Calculated properties

crystal, theory, remark, result
Fm-3m ZrN (100)/P4/nmm SnO (001), r²SCAN+rVV10 with HSE06 band edges, this method failed a lab check: a barrier's change between two metals on one substrate, n-type SBH -0.34 eV; p-type SBH 0.58 eV
AgMg(110) on C(0001) (graphite structure), r²SCAN+rVV10, -, interfacial separation 3.80 Å
RhIn/Si (110) contact, r²SCAN with HSE06 band edges, this method failed its lab check, n-type SBH 0.70 eV; p-type SBH 0.42 eV
PdIn/Ge (111) contact, DFT (r2SCAN), -, interfacial energy per unit area (γ_int) 0.70 J/m2
CuAu (101) coating on bismite-structured Bi2O3 (010), r²SCAN+rVV10, this method failed a lab check: a work of adhesion's change between two substrates, "work of interfacial separation per unit area 0.68 J/m2; min(W_sep, 2γ_metal) 0.68 J/m2; contact angle (CA) 121 °"
Zr3Co on amorphous ZrO2, DFT (r2SCAN), a learned potential made the glass, work function Φ of the detached electrode 3.464 eV; unrelaxed work of separation 3.902 J/m2
ScIn3/Ga2AsSb (110) contact, r²SCAN with HSE06 band edges, this method failed its lab check, n-type SBH 0.06 eV; p-type SBH 0.35 eV
P-4m2 AlGaAs2 (100) [zincblende (110)]/I4_1/amd CaCrO4 (101) junction, r²SCAN+rVV10 with HSE06 band edges, -, valence band offset of AlGaAs2 with respect to CaCrO4 3.24 eV; conduction band offset of AlGaAs2 with respect to CaCrO4 1.43 eV